1. Al diffusion along the Σ13 (431)[-111] symmetric tilt grain boundary in bcc Mo: RPBE (remark: the same calculation in r2SCAN missed its lab check) migration energy of the Al–vacancy pair on Mo sites along [-111] 0.92 eV, migration energy of the Al–vacancy pair on Mo sites along [2-57] 1.14 eV, Al interstitial/interstitialcy migration energy, [-111] direction 0.81 eV, Al interstitial/interstitialcy migration energy, [2-57] direction 1.45 eV